originally adsorbate-free Si(111) in the (2×2) adatom/rest-atom reconstruction, with 10.4 H nm⁻² added by adsorption, removal of one surface atom as SiH2(g), cell area 1.53 nm²; r2SCAN+rVV10 (remark: not checked against measurements; a rebuilt layer, which a real surface needn't reach; an upper bound); ΔE_removal at the most favorable site found, with any ligands drawn from the surface: 3.02 eV
initially bare wurtzite ZnO(10-10), after adsorbing 3.0 HCl per nm², removal of one surface atom as ZnCl2(g), 1.34 nm² cell; RPBE//r2SCAN+rVV10 (remark: not checked against measurements; an upper bound); ΔE_removal at the most favorable site found, with any ligands drawn from the surface: 1.99 eV
4H-SiC(0001), with one H on each top Si atom, after adsorbing 12.2 H per nm², removal of one surface atom as SiH3(g), cell area 0.98 nm²; RPBE//r2SCAN+rVV10 (remark: not checked against measurements; a rebuilt layer, which a real surface needn't reach; an upper bound; on the hexagonally stacked one of this polytype's two terraces); ΔE_removal at the most favorable site found, with any ligands drawn from the surface: 2.57 eV
clean RuAl(110) surface after uptake of 16.0 O atoms/nm², removal of one surface atom as RuO4(g), cell area 1.00 nm²; r2SCAN+rVV10 (remark: not checked against measurements; a rebuilt layer, which a real surface needn't reach; an upper bound; r2SCAN+rVV10's magnetism here may be an artefact); ΔE_removal at the most favorable site found, with any ligands drawn from the surface: 19.26 eV
initially clean Ge(100)-p(2×2) with buckled dimers after adsorption of 3.1 F atoms per nm², removal of one surface atom as GeF(g), cell area 1.28 nm²; RPBE//r2SCAN+rVV10 (remark: not checked against measurements; an upper bound); ΔE_removal at the most favorable site found, with any ligands drawn from the surface: 2.97 eV
clean Cu(111) surface after uptake of 9.1 Br atoms/nm², removal of one surface atom as CuBr2(g), cell area 0.66 nm²; RPBE//r2SCAN+rVV10 (remark: not checked against measurements; a rebuilt layer, which a real surface needn't reach; an upper bound); ΔE_removal at the most favorable site found, with any ligands drawn from the surface: -0.70 eV
initially bare MgO(100) surface at HCl coverage of 11.4 nm⁻², removal of one surface atom as H2O(g), cell area 1.41 nm²; r2SCAN+rVV10 (remark: not checked against measurements; a rebuilt layer, which a real surface needn't reach; an upper bound); ΔE_removal at the most favorable site found, with any ligands drawn from the surface: 1.29 eV
originally bare (0001) face of alpha-Al₂O₃ after uptake of 15.3 HF molecules per square nanometer, removal of one surface atom as H2O(g), cell area 1.37 nm²; RPBE//r2SCAN+rVV10 (remark: not checked against measurements; a rebuilt layer, which a real surface needn't reach; an upper bound); ΔE_removal at the most favorable site found, with any ligands drawn from the surface: 1.67 eV
clean C(100)-(2×1) surface of diamond, with symmetric dimers, after uptake of 19.8 H atoms/nm², removal of one surface atom as CH2(g), cell area 1.01 nm²; RPBE//r2SCAN+rVV10 (remark: not checked against measurements; a rebuilt layer, which a real surface needn't reach; an upper bound; r2SCAN+rVV10's magnetism here may be an artefact); ΔE_removal at the most favorable site found, with any ligands drawn from the surface: 5.06 eV
Si₀.₅Ge₀.₅(100)-(2×1) with one H on each dimer atom, after exchanging 4.9 H per nm² for Br, removal of one surface atom as SiBr(g), cell area 1.23 nm²; HSE06//r2SCAN+rVV10 (remark: not checked against measurements; an upper bound; one random arrangement of the alloy); ΔE_removal at the most favorable site found, with any ligands drawn from the surface: 5.38 eV
clean Mo(110) surface after uptake of 10.7 Br atoms/nm², removal of one surface atom as MoBr5(g), cell area 0.84 nm²; RPBE//r2SCAN+rVV10 (remark: not checked against measurements; an upper bound); ΔE_removal at the most favorable site found, with any ligands drawn from the surface: 1.17 eV
initially bare NiSi(010), in the setting Pnma, whose b is the shortest axis, after adsorbing 7.1 I per nm², removal of one surface atom as NiI(g), 1.13 nm² cell; r2SCAN+rVV10 (remark: not checked against measurements; a rebuilt layer, which a real surface needn't reach; an upper bound; the starting surface has a lower form); ΔE_removal at the most favorable site found, with any ligands drawn from the surface: 5.11 eV
m-HfO₂(1̄11), initially bare, θ(HBr) = 3.1 nm⁻², removal of one surface atom as H2O(g), cell area 1.31 nm²; HSE06//r2SCAN+rVV10 (remark: not checked against measurements; a rebuilt layer, which a real surface needn't reach; an upper bound); ΔE_removal at the most favorable site found, with any ligands drawn from the surface: 1.11 eV
clean InP(110) surface after uptake of 4.1 H atoms/nm², removal of one surface atom as InH3(g), cell area 1.47 nm²; rev-vdW-DF2//r2SCAN+rVV10 (remark: not checked against measurements; an upper bound); ΔE_removal at the most favorable site found, with any ligands drawn from the surface: 4.88 eV
fluorinated (111) surface of bixbyite In₂O₃ with 3.4 bridging F atoms per nm², following adsorption of 1.1 HF per nm², removal of one surface atom as H2O(g), cell area 1.78 nm²; rev-vdW-DF2//r2SCAN+rVV10 (remark: not checked against measurements; a rebuilt layer, which a real surface needn't reach; an upper bound); ΔE_removal at the most favorable site found, with any ligands drawn from the surface: 1.23 eV
initially bare amorphous InGaZnO4, after replacing 1.7 O per nm² by 2 F each, removal of one surface atom as ZnF2(g), 1.16 nm² cell; r2SCAN+rVV10 (remark: not checked against measurements; an upper bound; one patch of a glass that a learned potential made); ΔE_removal at the most favorable site found, with any ligands drawn from the surface: 4.23 eV
clean Al(100) surface after uptake of 12.6 F atoms/nm², removal of one surface atom as AlF(g), cell area 1.27 nm²; RPBE//r2SCAN+rVV10 (remark: not checked against measurements; a rebuilt layer, which a real surface needn't reach; an upper bound); ΔE_removal at the most favorable site found, with any ligands drawn from the surface: 2.00 eV
initially bare Ru(10-10), after adsorbing 8.7 O per nm², removal of one surface atom as Ru(g), 0.92 nm² cell; RPBE//r2SCAN+rVV10 (remark: not checked against measurements; an upper bound; r2SCAN+rVV10's magnetism here may be an artefact); ΔE_removal at the most favorable site found, with any ligands drawn from the surface: 6.93 eV
single-layer MoS₂ sheet with 0.7 sulfur atoms removed per square nanometer and 2 O put in place of each, removal of one surface atom as SO(g), cell area 1.40 nm²; rev-vdW-DF2//r2SCAN+rVV10 (remark: not checked against measurements; an upper bound); ΔE_removal at the most favorable site found, with any ligands drawn from the surface: 3.67 eV